compound; case; functional; remark; result
amorphous gallium-zinc oxide (1:5 Ga:Zn); "O atom (bonded to 2 Ga and 1 Zn; 3.46 Å from the defect) at interstitial H (charge +1; as a hydroxyl; nearest metals Zn at 2.4 Å, Zn at 2.6 Å, Zn at 2.6 Å, Zn at 3.0 Å and Ga at 3.0 Å)"; r2SCAN; "such values missed their lab check; a learned potential made the glass"; "¹⁷O quadrupole coupling C_Q (eQV_zz/h) 5.20 MHz; electric-field-gradient (EFG) asymmetry η 0.78"
clean NiAl(110); "C atom (bonded to 3 H and Al; one of 2 alike) of intact adsorbed AlHMe2, coverage = 1.08/nm2"; r2SCAN+rVV10; partly dissociated, with a bond stretched by over 18%; "shortest C–H bond length 1.09 Å; distance from C to its farthest bonded H neighbor 1.10 Å; bond length d(C-Al) 1.98 Å; z coordinate relative to the highest non-hydrogen atom of the slab without adsorbate 3.1 Å"
the gas-phase dissociative ionization e⁻ + CaCl → Ca⁺ + Cl + 2 e⁻; -; r2SCAN-D4//ωB97X-D3(BJ); not checked against measurements; thermodynamic threshold energy at 0 K 10.41 eV
h-BN-like Al0.83Sc0.17N with 16.7% La substitution on the cation sublattice, layers constrained to be planar; fully relaxed Al32Sc8La8N48 supercell, one special quasi-random structure; LDA; not checked against measurements; energy relative to the wurtzite phase 173.2 meV per formula unit